Calculated properties

δ-Al3Ni2 (P-3m1), -3% uniaxial strain along [11-20] by optB88-vdW → density of states within about 0.2 eV of the Fermi level 0.260 states/eV per atom
Ta₂W₃C₅ (P6̄m2) by HSE → lowest optical phonon at the zone centre (negative if imaginary) 81.41 cm⁻¹